{"compound": "the reaction Pt(CH3)2(cod)(g) + 6 H2(g) → Pt(s) + 5/2 C2H4(g) + 5 CH4(g)", "system": "cod: 1,5-cyclooctadiene", "method": "ωB97M(2) with measured sublimation enthalpies", "remark": "the same calculation in ωB97M-V missed its lab check", "enthalpy of reaction at 298 K [eV]": -3.84}
{"compound": "net deposition reaction Ta(CH3O)5 (g) + 9⁄2 Al(CH3)3 (g) -> Al3Ta (s) + 3⁄2 Al(CH3O)(CH3)2 (g) + 7⁄2 CO (g) + 21⁄2 CH4 (g)", "method": "ωB97M(2) with measured sublimation enthalpies and rev-vdW-DF2's formation energy of the solid", "remark": "the same calculation in ωB97M-V missed its lab check", "enthalpy of reaction at 298 K [eV]": -1.19}
{"compound": "formation of solid RuAl2 via 2 AlH(CH3)2(g) + RuO4(g) → RuAl2(s) + 4 CO(g) + 7 H2(g)", "method": "ωB97M(2) with measured sublimation enthalpies and rev-vdW-DF2's formation energy of the solid", "remark": "the same calculation in ωB97M-V missed its lab check", "enthalpy of reaction at 298 K [eV]": -3.75}
{"compound": "the reaction 1/2 [RhCl(CO)2]2(g) + 1/3 NH3(g) → Rh(s) + 2 CO(g) + 1/6 N2(g) + HCl(g)", "method": "ωB97M-V with measured sublimation enthalpies", "remark": "this method missed its lab check", "enthalpy of reaction at 298 K [eV]": 0.76}
{"compound": "the reaction 1/2 [ScCl3]2(g) + 4 SiH4(g) → ScSi(s) + 3 SiH3Cl(g) + 7/2 H2(g)", "method": "ωB97M(2) with measured sublimation enthalpies and rev-vdW-DF2's formation energy of the solid", "remark": "the same calculation in ωB97M-V missed its lab check", "enthalpy of reaction at 298 K [eV]": 1.04}
{"compound": "the reaction 5 Ti(N(CH3)2)4(g) + 9 SiH2I2(g) → Ti5Si3(s) + 6 SiHI3(g) + 20 CH3NCH2(g) + 16 H2(g)", "method": "ωB97M(2) with measured sublimation enthalpies and rev-vdW-DF2's formation energy of the solid", "remark": "the same calculation in ωB97M-V missed its lab check", "enthalpy of reaction at 298 K [eV]": 22.13}
{"compound": "reaction Ir(EtCp)(chd)(g) + 7 NH3(g) → Ir(s) + C6H6(g) + 7 HCN(g) + 25/2 H2(g)", "system": "chd: 1,3-cyclohexadiene", "method": "CCSD(T) with measured sublimation enthalpies", "enthalpy of reaction at 298 K [eV]": 11.92}
{"compound": "the reaction Sc(MeCp)3(g) + 3 Al(CH3)3(g) → Al3Sc(s) + 9/2 cyclo[C(CH2)CHCHCHCH](g) + 21/2 H2(g)", "method": "CCSD(T) with measured sublimation enthalpies and rev-vdW-DF2's formation energy of the solid", "enthalpy of reaction at 298 K [eV]": 10.58}
{"compound": "formation of solid Mo5Si3 via 5 Mo(C6H6)2(g) + Si3H8(g) → Mo5Si3(s) + 10 C6H6(g) + 4 H2(g)", "method": "ωB97M-V with measured sublimation enthalpies and rev-vdW-DF2's formation energy of the solid", "remark": "this method missed its lab check", "enthalpy of reaction at 298 K [eV]": -14.65}
{"compound": "reaction Ni(acac)2(g) + 1/3 Si3H8(g) → NiSi(s) + 2 Hacac(g) + 1/3 H2(g)", "system": "Hacac: acetylacetone (enol), acac: acetylacetonate", "method": "ωB97M(2) with measured sublimation enthalpies and rev-vdW-DF2's formation energy of the solid", "remark": "the same calculation in ωB97M-V missed its lab check", "enthalpy of reaction at 298 K [eV]": -1.23}
{"compound": "reaction TaH3Cp2(g) + 2 SiCl4(g) + 25/6 H2(g) → TaSi2(s) + 10/3 CH3CCH(g) + 8 HCl(g)", "method": "CCSD(T) with measured sublimation enthalpies and rev-vdW-DF2's formation energy of the solid", "enthalpy of reaction at 298 K [eV]": 9.17}
{"compound": "MoSi2(s) formation via MoI4(g) + 4 SiH3Cl(g) → MoSi2(s) + 2 SiCl2(g) + 6 H2(g) + 2 I2(g)", "method": "ωB97M-V with measured sublimation enthalpies and rev-vdW-DF2's formation energy of the solid", "remark": "this method missed its lab check", "enthalpy of reaction at 298 K [eV]": 1.06}
{"compound": "the reaction Ti(CH3CH(CH3)O)4(g) + 2 SiH3Cl(g) → TiSi2(s) + 4 CH3C(CH3)O(g) + 4 H2(g) + 2 HCl(g)", "method": "ωB97M(2) with measured sublimation enthalpies and rev-vdW-DF2's formation energy of the solid", "remark": "the same calculation in ωB97M-V missed its lab check", "enthalpy of reaction at 298 K [eV]": 5.86}
{"compound": "the reaction Ni(CH2CHCH2)Cp(g) + 3 Al(CH3)3(g) → NiAl(s) + Al(CH3)2Cp(g) + Al(CH2CHCH2)(CH3)2(g) + 5 CH3(g)", "method": "ωB97M(2) with measured sublimation enthalpies and rev-vdW-DF2's formation energy of the solid", "remark": "the same calculation in ωB97M-V missed its lab check", "enthalpy of reaction at 298 K [eV]": 8.05}
{"compound": "reaction Ru(hfac)2(CO)2(g) + 5/2 CH3OH(g) + 6 O2(g) → Ru(s) + 6 CO2(g) + 17/2 CO(g) + 12 HF(g)", "system": "hfac: hexafluoroacetylacetonate", "method": "ωB97M(2) with measured sublimation enthalpies", "remark": "the same calculation in ωB97M-V missed its lab check", "enthalpy of reaction at 298 K [eV]": -25.05}
{"compound": "reaction Mo(CH2CHCHCH2)3(g) + 2 (CH3)3CNH2(g) → Mo(s) + 2 CH3C(CH2)CH3(g) + 4 CH3CHCH2(g) + N2(g)", "method": "CCSD(T) with measured sublimation enthalpies", "enthalpy of reaction at 298 K [eV]": -0.70}
{"compound": "reaction Co(Me-amd)2(g) + 7 CH3CH2OH(g) → Co(s) + 7 CH3CHO(g) + 2 N2(g) + 8 CH4(g)", "system": "Me-amd: N,N'-dimethylacetamidinate", "method": "ωB97M-V with measured sublimation enthalpies", "remark": "this method missed its lab check", "enthalpy of reaction at 298 K [eV]": -2.46}
{"compound": "the reaction Cu(hfac)2(g) + 4 Al(CH3)3(g) → CuAl2(s) + 2 Al(hfac)(CH3)2(g) + 8/3 CH3CCH(g) + 20/3 H2(g)", "system": "hfac: hexafluoroacetylacetonate", "method": "ωB97M-V with measured sublimation enthalpies and rev-vdW-DF2's formation energy of the solid", "remark": "this method missed its lab check", "enthalpy of reaction at 298 K [eV]": 2.04}
{"compound": "the reaction WH2Cp2(g) + 5 N2H4(g) → W(s) + 10 HCN(g) + 11 H2(g)", "method": "ωB97M(2) with measured sublimation enthalpies", "remark": "the same calculation in ωB97M-V missed its lab check", "enthalpy of reaction at 298 K [eV]": 6.87}
{"compound": "the reaction WOF4(g) + 5 SiH2I2(g) → WSi2(s) + 2 SiF2(g) + SiO(g) + 10 HI(g)", "method": "CCSD(T) with measured sublimation enthalpies and rev-vdW-DF2's formation energy of the solid", "enthalpy of reaction at 298 K [eV]": 5.45}
{"compound": "the reaction Cu(hfac)(cod)(g) + 2/3 [AlH(CH3)2]3(g) → CuAl(s) + Al(hfac)(CH3)2(g) + cod(g) + 2 CH4(g)", "system": "cod: 1,5-cyclooctadiene, hfac: hexafluoroacetylacetonate", "method": "ωB97M(2) with measured sublimation enthalpies and rev-vdW-DF2's formation energy of the solid", "remark": "the same calculation in ωB97M-V missed its lab check", "enthalpy of reaction at 298 K [eV]": -2.38}
{"compound": "reaction 2 Ni(EtCp)2(g) + 9/2 [AlH(CH3)2]2(g) → Ni2Al3(s) + 6 Al(CH3)3(g) + 4 cyclo[C(CHCH3)CHCHCHCH](g) + 13/2 H2(g)", "method": "ωB97M-V with measured sublimation enthalpies and rev-vdW-DF2's formation energy of the solid", "remark": "this method missed its lab check", "enthalpy of reaction at 298 K [eV]": 2.86}
{"compound": "reaction Cu(P(CH3)3)Cp(g) + 5/18 Al(C2H5)3(g) → Cu(s) + 5/18 Al(C2H5)2Cp(g) + 5/6 CpH(g) + P(CH3)3(g)", "method": "ωB97M(2) with measured sublimation enthalpies", "remark": "the same calculation in ωB97M-V missed its lab check", "enthalpy of reaction at 298 K [eV]": 0.41}
{"compound": "the reaction 5 Ti(N(CH3)2)4(g) + 4 SiHCl3(g) → Ti5Si4(s) + 20 CH3NCH2(g) + 6 H2(g) + 12 HCl(g)", "method": "ωB97M(2) with measured sublimation enthalpies and rev-vdW-DF2's formation energy of the solid", "remark": "the same calculation in ωB97M-V missed its lab check", "enthalpy of reaction at 298 K [eV]": 30.50}